Compound; Symmetry; Theory; Result
ordered Hg0.75Zn0.25S0.25Te0.75; R3m; mBJ; hole effective mass mh* harmonically averaged over directions 0.223 mₑ
Cs3SeO4F; P-43m; SevenNet-0 (machine-learned potential); E_f -1.70 eV per atom